First-principles data

Ba3Ti2Se6 [I4/mmm], on the lattice of Ba3Ti2S6 by PBEsol+SOC -> DOS near E_F (about ±0.4 eV) 0.568 states/eV per atom
mercuric peroxide [Pa-3, No. 205] by LDA -> DOS near E_F (about ±0.4 eV) 0.297 states/eV per atom
Pt3RhCu2Al6 [I4mm], +2% biaxial strain in the (001) plane, other dimensions held by r2SCAN+D3(BJ) -> DOS near E_F (about ±0.4 eV) 0.331 states/eV per atom, E_strained − E_unstrained 12.23 meV atom⁻¹, average of the two in-plane principal stresses (tension taken as positive) 7.021 GPa
Sn4Si5Ge [Imm2] by r2SCAN+rVV10 -> DOS near E_F (about ±0.4 eV) 0.067 states/eV per atom, mixing enthalpy with respect to Imm2 Sn2Si3 and Imm2 Sn2Ge3 2.928 meV atom⁻¹
In4Co4BiSb3 [P-43m] by r2SCAN -> DOS near E_F (about ±0.4 eV) 0.745 states/eV per atom
Pd2 Ta1 V1 [P4mm, No. 99] by optPBE-vdW -> DOS near E_F (about ±0.4 eV) 0.918 states/eV per atom, mixing enthalpy with respect to P4/nmm TaPd and P4/nmm VPd 8.532 meV atom⁻¹
SnPtS2Se2 [P-3m1] by rVV10 (remark: doubtful: it relaxed to a cell whose proportions differ from the given one's by over 8%) -> DOS near E_F (about ±0.4 eV) 0.220 states/eV per atom
Cr1 Ni4 [I4/m, No. 87] by HSE06 -> DOS near E_F (about ±0.4 eV) 0.661 states/eV per atom, highest Γ-point phonon frequency of the simulation cell 289.7 cm^-1
Ir1 Rh2 Ti1 [P4/mmm, No. 123] by r2SCAN -> DOS near E_F (about ±0.4 eV) 0.790 states/eV per atom, highest Γ-point phonon frequency of the simulation cell 263.9 cm^-1
Nb2 Re1 S8 Zr1 [P3m1, No. 156], +0.8% isotropic strain within the (0001) plane by vdW-DF -> DOS near E_F (about ±0.4 eV) 0.608 states/eV per atom
Si5C [P-6m2] by r2SCAN -> DOS near E_F (about ±0.4 eV) 0.106 states/eV per atom
TaNbVN3 [P3] by vdW-DF-cx -> DOS near E_F (about ±0.4 eV) 0.283 states/eV per atom